Computed values

a-InGaZnO (In:Ga:Zn = 1:3:6), O atom (neighbours Ga at 1.85 Å (which has 3 O), Zn at 2.02 Å (4 O), In at 2.18 Å (6 O); 3.07 Å from the defect) at an O vacancy (charge +1; the missing O was bonded to 1 In, 1 Ga and 2 Zn; nearest metals Ga at 1.9 Å, Zn at 2.0 Å, Zn at 2.3 Å, In at 2.8 Å and Ga at 3.5 Å)
functional: HSE06 on r2SCAN geometries
remark: not checked against measurements; a learned potential made the glass; this form is never the stable one in HSE06
¹⁷O Fermi contact term: -40.1 MHz
¹⁷O HFC tensor principal value of least magnitude: -23.0 MHz
intermediate-magnitude ¹⁷O A-tensor principal component: -23.2 MHz
largest-magnitude principal component of the oxygen-17 hyperfine interaction: -74.0 MHz

Al(CH₂CHCH₂)(C₂H₅)₂* → Al(C₂H₅)₂* + CH₂CHCH₂* on Al/Ni-terminated NiAl(110)
functional: r2SCAN+rVV10//rev-vdW-DF2
remark: this method puts whole depositions too far uphill
reaction energy E_rxn, non-interacting separate adsorbates: -0.15 eV

amorphous InGaZnO₄ generated with a cooling rate of 270 K/ps, Zn atom (neighbours O at 2.01, 2.01, 2.06 and 2.06 Å; H at 2.02 Å; nearest metal Ga at 2.83 Å; 1.8 Å from the defect) at an O vacancy holding one H (charge 0; as H on metal; the missing O was bonded to 2 In, 1 Ga and 1 Zn; nearest metals Ga at 1.8 Å, Zn at 1.8 Å, In at 2.3 Å, In at 3.5 Å and In at 3.6 Å)
functional: HSE06 on r2SCAN geometries
remark: a learned potential made the glass; this form is never the stable one in HSE06
s-like net spin within the atom's PAW radius: 0.001 electrons
p-projected spin density integrated over the atomic PAW sphere: 0.001 electrons
local d spin magnetization in the PAW sphere: 0.003 electrons

the gas-phase ion-pair formation e⁻ + CoOI2 → CoI2⁺ + O⁻ + e⁻
functional: B2GP-PLYP-D3(BJ)//ωB97X-D3(BJ)
remark: not checked against measurements; a ground state's spin is unsure
reaction threshold energy from thermochemistry at 0 K: 9.76 eV

2×1-reconstructed Si(001) with rebonded SB steps, otherwise H-terminated, reaction SiCl4(g) → SiCl3* + Cl* (dissociative adsorption) at the two atoms of the upper terrace's last dimer (bare Si and bare Si), 4.73 nm² cell
functional: transition-state theory on r2SCAN+rVV10
remark: this method missed its lab check on barriers; a barrierless path may exist
log10(k/s⁻¹) from the adsorbed state at 800 °C: 10.2
log10(k/s⁻¹) from the adsorbed state at 1000 °C: 10.5

S in place of an interfacial Sc atom in the Al₃Sc(111)/Ti(0001) coincidence cell, one solute atom per 0.87 nm², matched at 1:4 surface cells, rotated by 0°, Ti strained by -1.6% and -1.6%
functional: RPBE
remark: the same calculation in r2SCAN missed its lab check; an idealized interface, with no sites tried inside the Ti; the conductor would break within itself first
Rice-Wang change in work of separation per solute atom, solute on the Ti fracture surface (negative if embrittling): -0.98 eV

the gas-phase ion-pair formation e⁻ + PtI2 → PtI⁺ + I⁻ + e⁻
functional: r2SCAN-D4//ωB97X-D3(BJ)
remark: not checked against measurements
reaction threshold energy from thermochemistry at 0 K: 8.72 eV

gaseous Zn(SiCl3)Cl
functional: ωB97X-D3(BJ)
μ_tot: 0.49 D

bimolecular oxidative-addition reaction between IrCl₃(g) and SiH₄(g) producing IrH(SiH₃)Cl₃(g)
functional: PBE0-D3(BJ)//ωB97X-D3(BJ)
remark: the same calculation in ωB97M-V missed its lab check on transition metals' reaction enthalpies; a ground state's spin is unsure; a species has a lower, rearranged form; strong spin-orbit coupling is left out
molar reaction enthalpy Δ_rH at T = 298 K: -111.3 kJ mol⁻¹

α-quartz SiO2 (P3221), interstitial F, charge 0, spin 1/2, about C1 symmetry, nucleus: F with 1 Si at 1.62 Å, part of the defect, 3.64 Å from the atom with the most spin
functional: DD-PBE0 on HSE06 geometries
isotropic part of the fluorine-19 hyperfine coupling: -1.39 MHz
axial component b of the fluorine-19 hyperfine interaction (A∥ = a_iso + 2b): 3.20 MHz
atomic spin population (Voronoi partitioning): 0.001 electrons

CoSi₂ (Fm3̄m, #225), free-standing (111) slab, 0.61 nm thick,, 6 atomic layers, both faces Si-terminated and cut 0.77 Å above the next Co layer, with 8.2 F atoms/nm² adsorbed in an ordered layer on the top face
functional: r2SCAN
N(E_F) per atom of the conductor: 0.211 states/(eV atom)

Ru(0001), with a full layer of H in fcc hollows, N atom (in C8H25N4Ti, which has no bond to the surface; bonded to 2 C and Ti; one of 3 alike) of reacted Ti(NMe2)4 (turned into C8H25N4Ti (with H from the slab, with no bond to the surface)), coverage 0.99 per nm²
functional: r2SCAN on r2SCAN+rVV10 geometries
remark: other products may be lower; the hole is probably overscreened in this small cell; a charge-transfer final state, so the main line may lie higher
Q_Bader of N (final state, incl. core-hole charge): -1.21 e
increase in the adsorbate's Bader electron population with the core hole (an overestimate of the charge transfer): 0.75

SiH₂OC(CF₃)(CHC(CF₃)(O))* → hfac* + SiH₂* on Ir(211), hfac: hexafluoroacetylacetonate
functional: optB88-vdW//rev-vdW-DF2
remark: not checked against measurements; a pose with a barely broken bond is lower
reaction energy E_rxn, non-interacting separate adsorbates: 0.01 eV

amorphous Al₂O₃ film with TaN(001) top and bottom electrodes and 4.8 × 10¹⁴ cm⁻² of extra oxygen, Ta atom (bonded to 6 N at 2.15 to 2.27 Å; 4.4 Å into the electrode from the electrode's outer plane) in a stack
functional: r2SCAN
remark: one small model of the interface; the stack has a lower, rebuilt form
Bader atomic charge Q_B(Ta) in the electronic ground state: 1.91 e

C (Fd-3m), Nb on C's site, charge -1, 2 unpaired electrons, no free-carrier scattering, 1e20 defects/cm³, 300 K, relaxation-time approximation
functional: r2SCAN + T-matrix and Boltzmann transport
remark: this method missed its lab check on dopants that give free carriers; leaves out scattering by the defect's spin or reorientation
frequency at which the cumulative κ_L reaches 50% of its total: 11 THz
MFP at the 50% point of the phonon thermal conductivity accumulation function: 160 nm

TiN (Fm3̄m, #225), in tension along [100], other stresses relaxed
functional: PBEsol
tensile Cauchy stress σ at a strain of 1%: 5.83 GPa
tensile Cauchy stress σ at a strain of 2.5%: 13.2 GPa
tensile Cauchy stress σ at a strain of 5%: 22.7 GPa
tensile Cauchy stress σ at a strain of 7.5%: 29.6 GPa